* Ni5S4 in I-42m: r²SCAN Curie temperature 69 K, mean field temperature 120 K, Curie Weiss temperature 120 K, magnon bandwidth 229 meV